Simulation summary

Q: What does PBEsol give for ordered BeMg0.5Zn2.5S4 (Amm2, #38) (remark: doubtful: it relaxed to a cell whose proportions differ from the given one's by over 8%)?
A: The hole effective mass (harmonic mean over directions) is 0.439 mₑ and the mixing enthalpy with respect to I-42m BeZn3S4 and I-42m BeMg3S4 is 2.038 meV/atom.

Task: estimate the SCAN+rVV10 result for Cd2HgC3N6 (C2/m) (remark: doubtful).
Answer: hole effective mass (harmonic mean over directions) 0.763 mₑ

Task: estimate the r2SCAN result for Zr2TiPd3GeSi2 (Imm2).
Answer: hole effective mass (harmonic mean over directions) 0.621 mₑ, optical transition energy (median) 2.955 eV and mixing enthalpy with respect to Imm2 Ti3Pd3GeSi2 and Imm2 Zr3Pd3GeSi2 9.012 meV/atom

Task: estimate the HSE06 result for ordered Cd0.75Zn0.25S0.25Te0.75 (Amm2, #38).
Answer: hole effective mass (harmonic mean over directions) 0.235 mₑ

Q: What does r2SCAN give for In4AlBP4As2 (P1)?
A: The hole effective mass (harmonic mean over directions) is 0.187 mₑ and the mixing enthalpy with respect to Cm In2BP2As and Cm In2AlP2As is 3.438 meV/atom.

Q: What does r2SCAN+rVV10 give for a 2D sheet of FeWO4Cl (P4/nmm, #129) (layer count 2) (remark: not the ground state; doubtful)?
A: The hole effective mass (harmonic mean over directions) is 2.990 mₑ.

Task: estimate the r2SCAN result for ordered Al0.5In1.5O3 (Imm2, #44) (remark: doubtful).
Answer: hole effective mass (harmonic mean over directions) 3.077 mₑ

Q: What does PBEsol give for Cs3VO2S2 (Imm2, #44)?
A: The hole effective mass (harmonic mean over directions) is 3.957 mₑ.

Task: estimate the PBEsol+D3 result for Ag2CdSiS2Se2 (Fmm2, #42).
Answer: hole effective mass (harmonic mean over directions) 0.667 mₑ

Q: What does r2SCAN give for ordered In0.5Al0.5S (Ima2, #46)?
A: The hole effective mass (harmonic mean over directions) is 0.605 mₑ.

Q: What does HSE06+D3(BJ) give for Sb6S4Se2Te3 (Cm, #8) (remark: doubtful)?
A: The hole effective mass (harmonic mean over directions) is 0.482 mₑ.

Task: estimate the r2SCAN result for ordered CsAuI1.75Br1.25 (Cmm2, #35).
Answer: hole effective mass (harmonic mean over directions) 0.118 mₑ and mixing enthalpy with respect to I4/mmm CsAuBr3 and I4/mmm CsAuI3 1.958 meV/atom

Q: What does LDA give for La4N2O3 (C2/m, #12)?
A: The hole effective mass (harmonic mean over directions) is 1.155 mₑ.

Q: What does mTASK give for Hf4ZrSnN8 (Amm2, #38)?
A: The hole effective mass (harmonic mean over directions) is 0.582 mₑ.

Task: estimate the OFR2 result for BaMo2O6 (C2/m, #12) (remark: doubtful).
Answer: hole effective mass (harmonic mean over directions) 2.044 mₑ

Task: estimate the mTASK result for LaOAt (P4/nmm, #129).
Answer: hole effective mass (harmonic mean over directions) 0.684 mₑ

Q: What does LDA give for InSnI3 (C2/m, #12)?
A: The hole effective mass (harmonic mean over directions) is 0.572 mₑ.

Task: estimate the r2SCAN result for KAuCl2 (P6_3/mmc, #194) (remark: doubtful).
Answer: hole effective mass (harmonic mean over directions) 2.327 mₑ

Task: estimate the r2SCAN+D3(BJ)-ATM result for AuSnInSe3 (Cmcm, #63).
Answer: hole effective mass (harmonic mean over directions) 0.322 mₑ

Task: estimate the r2SCAN result for 2H-LiNbS2.
Answer: hole effective mass (harmonic mean over directions) 0.609 mₑ

Task: estimate the r2SCAN+SOC result for NaBaHgBi (F-43m, #216) (remark: doubtful).
Answer: hole effective mass (harmonic mean over directions) 0.173 mₑ

Q: What does PBEsol give for CuHfNS (R-3m, #166)?
A: The hole effective mass (harmonic mean over directions) is 0.808 mₑ, the isotropic shear modulus μ (Hill approximation) is 61.33 GPa, the Hill Young's modulus E_H is 162.8 GPa, the C11 is 243.8 GPa and the C12 is 148.5 GPa.

Q: What does LDA give for NaAlSn2O6 (R3, #146) (remark: doubtful)?
A: The hole effective mass (harmonic mean over directions) is 2.916 mₑ.

Q: What does GLLB-SC give for PdGeS2Se (C2/m, #12)?
A: The hole effective mass (harmonic mean over directions) is 1.010 mₑ.